Simulation summary

AlTaN₂ [P6₃/mmc]
functional: DD-RSH-CAM with spin-orbit coupling
computed energy band gap: 1.59 eV

AlCrVO₇ [P-1]
functional: DFT-r2SCAN
elastic shear modulus: 38 GPa
elastic modulus (E): 102 GPa

HfW₂N₄(001) [Pbcn]
functional: DFT-r2SCAN
E_surf: 2.75 J/m2

BaTaO₃(310) [Pm-3m]
functional: DFT-r2SCAN
E_surf: 1.25 J/m2

Pt₂GaGeSe₈ [C2/m]
functional: r²SCAN+D4
theoretical density: 6.90 g cm⁻³
energy relative to competing phases: 95 meV per atom
density of states at the Fermi level: 0.29 per eV per atom

Co3Au2Al4 [I4/mmm]
functional: DFT-r2SCAN
net magnetization: 0.11 Bohr magnetons per atom

Cu₁₆CdGa₁₅Se₁₆S₁₅At [P1]
functional: r²SCANh
E_form: -0.66 eV/atom

Ba₂SnS₄ [P2₁/c]
functional: r²SCAN+rVV10
E_form: -1.71 eV/atom

beta-quartz SiO₂, neutral vacancy on the O sublattice
functional: DFT-r2SCAN
change in total cell magnetization due to one vacancy: 0.00 μB

Cu₂HgSnTe₄ [Pnma]
functional: r²SCAN+rVV10
volume per atom: 30.2 A^3/atom

SrWO₄ [Cmc2₁]
functional: DFT-HSE06
computed direct gap E_g^dir: 4.05 eV

CsSmP2S6 [P21]
functional: DFT-r2SCAN
E_form: -1.16 eV/atom

Ga₂SiO₅ [Pnma]
functional: DFT-HSE06
net magnetization: 0.00 Bohr magnetons per atom

La₄CuAu₂As₈ [Cm]
functional: DFT-r2SCAN
computed energy band gap: 0.00 eV

K15Ga7Al8O27(NH)(OH)F3 [P1]
functional: DFT-HSE06
net magnetization: 0.00 Bohr magnetons per atom

ScZr₃C₃Br₂ [P2/m]
functional: DFT-PBEsol
bulk modulus B: 47 GPa

TiNi₁₂Zn₃(111) [Im-3m]
functional: DFT-r2SCAN
r²SCAN adsorption energy E_ads of molecularly adsorbed N₂: -0.85 eV

VNi₁₂CuZn₂ [I4/mmm]
functional: DFT-r2SCAN
theoretical density: 9.07 g cm⁻³
energy relative to competing phases: 17 meV per atom
atomization energy per atom: 4.33 eV/atom
density of states at the Fermi level: 0.62 per eV per atom

WGe2 [I4/mmm], (001) surface, slab: large
functional: RPBE
DFT-RPBE adsorption energy E_ads of C: 1.82 eV
DFT-RPBE adsorption energy E_ads of O: 0.55 eV
ΔE_C* − ΔE_O* (RPBE): 1.27 eV

TlCa5Co2(SeO3)8 [P2/c]
functional: r²SCAN+U
elastic shear modulus: 11 GPa
elastic modulus (E): 32 GPa

Sr2CuO2I2 [P4/mnc]
functional: r²SCAN+U+rVV10
E_form: -2.01 eV/atom

Ni10Mn3O16 [C2/m]
functional: r²SCAN+U
volume per atom: 9.9 A^3/atom

Ti₃Ru₆AlSi₂(011) [Immm]
functional: DFT-r2SCAN
work function φ: 4.14 eV

CeTh₇O₁₆ [Fmmm]
functional: DFT-r2SCAN
net magnetization: 0.00 Bohr magnetons per atom